Computed values

Calculations on tetragonal ordered Ba0.5Sr0.5Cu2O2 (I-4m2, no. 119) with PET-OMAD-S (machine-learned potential) yield a polycrystalline shear wave velocity of 2.037 km/s and a Debye temperature derived from elastic moduli of 274.9 K.